| formula | space group | functional | average volume per atom [Å³ per atom] |
|---|---|---|---|
| SnAsSe3 | P6_3mc, hexagonal | rev-vdW-DF2 | 25 |